Simulation summary

Task: estimate the r²SCAN+D4 result for Th2AsO5F (P-1).
Answer: density 7.45 g/cm³ and energy above competing phases 34 meV/atom

Experimentally, K2TiO3 (Cmcm) has a density of 3.1 g/cm³.
Task: estimate the r2SCAN result for K2TiO3 (Cmcm).
Answer: density 3.04 g/cm³, energy above competing phases -49 meV/atom and cohesive energy 5.14 eV/atom

Q: What does r2SCAN give for La2NiN2 (I4/mmm)?
A: The density is 7.11 g/cm³, the energy above competing phases is -37 meV/atom, the cohesive energy is 5.67 eV/atom and the states at Fermi level is 0.18 per eV per atom.

Q: What does r2SCAN give for NaLi3(SO4)2 (P21)?
A: The density is 2.22 g/cm³, the energy above competing phases is 15 meV/atom and the cohesive energy is 4.47 eV/atom.

Task: estimate the PBEsol result for Li5Pd2Ga (P-4m2).
Answer: density 4.71 g/cm³ and states at Fermi level 0.32 per eV per atom

Q: What does optB86b-vdW give for Ba4Sb5I2 (I4/mmm)?
A: The density is 5.77 g/cm³ and the states at Fermi level is 0.607 per eV per atom.

In the lab, SiAs (C2/m) shows a density of 3.76 g/cm³.
Q: What does r²SCAN+rVV10 give for SiAs (P63/mmc)?
A: The density is 3.73 g/cm³, the energy above competing phases is 15 meV/atom and the cohesive energy is 4.04 eV/atom.

Q: What does r2SCAN give for RbNaMg2F6 (Pmc21)?
A: The density is 3.57 g/cm³, the energy above competing phases is 27 meV/atom and the cohesive energy is 4.55 eV/atom.

As measured, RbSbBrF3 (P-1) has a density of 4.23 g/cm³ (triclinic, single crystal, measured density).
Q: What does r2SCAN give for RbSbBrF3 (P-1)?
A: The density is 4.23 g/cm³, the energy above competing phases is -13 meV/atom and the cohesive energy is 3.58 eV/atom.

Task: estimate the PBE result for La3Sn (Pm-3m).
Answer: density 6.92 g/cm³, energy above competing phases -16 meV/atom, cohesive energy 4.45 eV/atom and states at Fermi level 1.46 per eV per atom

Q: What does r²SCAN+D4 give for Zn2NCl (I-42d)?
A: The density is 4.62 g/cm³ and the energy above competing phases is 12 meV/atom.

Task: estimate the r²SCAN+rVV10 result for La2Os2I (R-3m).
Answer: density 9.15 g/cm³, energy above competing phases -42 meV/atom, cohesive energy 6.09 eV/atom and states at Fermi level 0.90 per eV per atom

Task: estimate the r²SCAN+rVV10 result for Ag2AsOF5 (Imm2).
Answer: density 4.47 g/cm³, energy above competing phases 86 meV/atom and cohesive energy 3.47 eV/atom

Task: estimate the r²SCAN+rVV10 result for Rb2At6IBr (P1).
Answer: density 5.87 g/cm³

Task: estimate the r²SCAN+rVV10 result for Mg(SCN)2 (C2/m).
Answer: density 1.91 g/cm³, energy above competing phases 197 meV/atom and cohesive energy 5.02 eV/atom

Q: What does r2SCAN give for NaRh2Si2 (I4/mmm)?
A: The density is 5.87 g/cm³, the energy above competing phases is -15 meV/atom, the cohesive energy is 4.97 eV/atom and the states at Fermi level is 0.40 per eV per atom.

Q: What does r2SCAN give for ScNbNi3Pt3 (P63/mmc)?
A: The density is 13.23 g/cm³, the cohesive energy is 5.84 eV/atom and the states at Fermi level is 0.28 per eV per atom.

Q: What does r2SCAN give for PtSbTe (P213)?
A: The density is 10.26 g/cm³, the energy above competing phases is 51 meV/atom, the cohesive energy is 3.93 eV/atom and the states at Fermi level is 0.43 per eV per atom.

Q: What does PBEsol give for Ti4CdInC2 (P-6m2)?
A: The density is 6.29 g/cm³ and the states at Fermi level is 0.46 per eV per atom.

Q: What does r2SCAN give for RbNbS2 (R3m)?
A: The density is 4.75 g/cm³, the energy above competing phases is 57 meV/atom and the cohesive energy is 4.61 eV/atom.

Task: estimate the r2SCAN result for MgBeGa2Te5 (P1).
Answer: density 4.95 g/cm³, energy above competing phases 27 meV/atom and cohesive energy 3.05 eV/atom

Measurements on Na2O (Fm-3m) find a density of 2.39 g/cm³ (fluorite, X-ray) and a cohesive energy of 3.03 eV per atom (heats of formation).
Q: What does r²SCAN+rVV10 give for antifluorite Na2O?
A: The density is 2.50 g/cm³, the energy above competing phases is -392 meV/atom and the cohesive energy is 3.09 eV/atom.

Task: estimate the r²SCAN+rVV10 result for Cd3I4Cl2 (Pmmn).
Answer: density 5.18 g/cm³ and cohesive energy 2.30 eV/atom

Task: estimate the r2SCAN result for Y7Sc2Rh3Cu3 (R3).
Answer: density 5.89 g/cm³, cohesive energy 4.81 eV/atom and states at Fermi level 1.022 per eV per atom